First-principles data

| crystal | space group | case | method | remark | result |
|---|---|---|---|---|---|
| orthorhombic MnFePtNi5 | Amm2 | - | DFT (PBEsol) | - | polycrystalline longitudinal elastic wave velocity v_l 5.771 km/s; transverse elastic wave velocity in the polycrystal 3.138 km/s; θ_D from the mean sound velocity 463.0 K |
| tetragonal CS2 | P42/mnm | under 6 GPa | DFT-LDA | - | average volume per atom 17 Å3/atom |
| orthorhombic ordered NbW0.5Mo2.5 | Imm2 | - | MACE-MPA-0 (machine-learned potential) | without LO-TO splitting | highest Γ-point phonon frequency 258 1/cm |
| AgIn4AlSe8 | P-42m | - | DFT (PBEsol) | doubtful | hole conductivity effective mass (directional harmonic mean) 0.941 m_e |
| orthorhombic Ag3PS4 | Pmn21 | -2.4% uniaxial strain parallel to [010] | PET-OMat-S+D3(BJ) (machine-learned potential) | - | E_strain 2.111 meV/atom; axial stress under uniaxial loading (tensile positive) -1.252 GPa |
| tetragonal ordered Mg0.5Zn0.5PbSe2 | I-4 | - | DD-r²SCANH | - | calculated energy band gap 1.7 eV |
| TaHfW2 | Fm-3m | - | WC | - | elastic stiffness coefficient c44 75.96 GPa; VRH Poisson's ratio 0.353; polycrystalline longitudinal elastic wave velocity v_l 4.284 km/s; transverse elastic wave velocity in the polycrystal 2.044 km/s; θ_D from the mean sound velocity 264.9 K |
| tetragonal CrPt2Cd | P4/mmm | -2.4% uniaxial strain parallel to [110] | hybrid DFT (HSE06) | doubtful: the run may have ended in a false, metastable or unconverged electronic or spin state | mean density of states in a window of roughly ±0.4 eV centred on E_F 0.480 states/eV per atom; max. atomic spin moment m_s 3.281 μB |
| rhombohedral CdGaSbS | R3m | (11-20) biaxial strain, ε = +3% | hybrid DFT (HSE06) | - | calculated energy band gap 0.4 eV |
| trigonal KYFeCl6 | P312 | - | TPSS | - | max. atomic spin moment m_s 3.538 μB |
| orthorhombic SrPtH4 | Immm | under +1.12% shear between [001] and [100] | DFT (PBEsol) | - | hole conductivity effective mass (directional harmonic mean) 0.422 m_e; E_strain 0.069 meV/atom; shear stress 0.165 GPa |
| trigonal CoAuCuBi3 | P-3m1 | under 6 GPa | DFT (PBEsol) | - | mean density of states in a window of roughly ±0.4 eV centred on E_F 0.589 states/eV per atom |
| monoclinic Ga2Al4P3As3 | Cm | - | MACE-MPA-0 (machine-learned potential) | - | ΔE_f -0.5 eV/atom |
| orthorhombic Ba3SSe2 | Immm | under +1.5% shear between [001] and [100] | DD-r²SCANH | - | calculated energy band gap 3.5 eV |
| CdTlSbS | R3m | - | MACE-MPA-0 (machine-learned potential) | - | ΔE_f -0.2 eV/atom |
| Hf3B2N | P-3m1 | +2.4% uniaxial strain along [0001] | DFT (PBEsol) | - | mean density of states in a window of roughly ±0.2 eV centred on E_F 0.298 states/eV per atom; E_strain 6.637 meV/atom; axial stress under uniaxial loading (tensile positive) 6.642 GPa |